Simulation summary

Formula & Symmetry & System & Method & Remark & Result \\
\hline
amorphous InGaZnO_x (In/Ga/Zn molar ratio 2/2/1) & - & H atom (of a hydroxyl; nearest O at 0.970 and 2.11 Å; its O has Zn at 2.10 Å (which has 5 O), In at 2.23 Å (5 O), Ga at 2.30 Å (4 O)) at interstitial H (charge -1; as a hydroxyl; nearest metals Zn at 2.5 Å, Ga at 2.5 Å, In at 2.7 Å, Ga at 2.8 Å and Ga at 2.8 Å) & DFT-r2SCAN & such values missed their lab check, which had only other elements; a learned potential made the glass; metals trap two of the electrons, and in HSE06 such forms are almost never as stable as charge +1 & ²H quadrupole coupling constant C_Q 0.285 MHz; asymmetry parameter of the nuclear quadrupole interaction 0.06 \\
TaC & Fm-3m, #225 & Co diffusion via vacancies, substitutional on the Ta site, paired with V_Ta & RPBE on r2SCAN geometries & not checked against measurements; activation energies built on it missed their lab check & migration barrier in all three dimensions 3.91 eV; E_saddle,max (solute hops) − E_min (solute–vacancy pair) 1.12 eV \\